Computed values

Compound  System  Method  Remark  Result
amorphous SiO2 with 4.1 OH per nm²  reaction [C4H9O3P]H* + RuO4 → [C4H9O3P]ORuO2(OH)* at a full inhibitor layer of butylphosphonic acid (bound by BuPO3H2 + OH* → PC4H10O3* + H2O; 3.4 per nm²), less one molecule per cell,, 1.45 nm² cell  HSE06-D3(BJ)//r2SCAN+rVV10  not checked against measurements; its electronic state is in doubt; one patch of a glass that a learned potential made; the slab has a lower form  apparent activation energy relative to the separated reactants 0.47 eV; barrier height measured from the adsorbed state 1.16 eV
a-Si3N4 with an areal density of 4.3 per nm² for NH2 and 4.3 per nm² for NH  reaction N-H* + WCl5 → N-WCl4* + HCl at a full inhibitor layer of acetylacetone (enol) (bound by Hacac + NH2* → C5H7O2* + NH3; 3.4 per nm²), less one molecule per cell,, 1.16 nm² cell  r2SCAN+rVV10  not checked against measurements; from a constrained structure, not a true saddle; its edge-sharing tetrahedra may be unusually reactive; one patch of a glass that a learned potential made; the slab has a lower form; the true top may be higher  apparent activation energy relative to the separated reactants 0.29 eV; barrier height measured from the adsorbed state 2.00 eV; shift of the transition-state energy by the inhibitor, inhibited less uninhibited surface, each at its best site 1.73 eV
bare Ru(0001) slab  reaction [C4H8S]H* + RuO4 → [C4H8S]ORuO2(OH)* at a full inhibitor layer of butanethiol (bound by BuSH → C4H9S* + ½ H2; 5.7 per nm²), 1.57 nm² cell  rev-vdW-DF2//r2SCAN+rVV10  not checked against measurements  apparent activation energy relative to the separated reactants 0.29 eV; ΔE_rxn (separated reactants → adsorbed products) -1.45 eV
bare W(110) slab  reaction MoO2Cl2 → MoOCl2* + O* at a full inhibitor layer of acetic acid (bound by AcOH → C2H3O2* + ½ H2; 7.4 per nm²), 1.48 nm² cell  rev-vdW-DF2//r2SCAN+rVV10  not checked against measurements; from a constrained structure, not a true saddle; the inhibitors move aside, over an unknown barrier; the top may be a constrained point on the way into the layer  apparent activation energy relative to the separated reactants 1.78 eV; shift of the transition-state energy by the inhibitor, inhibited less uninhibited surface, each at its best site 6.15 eV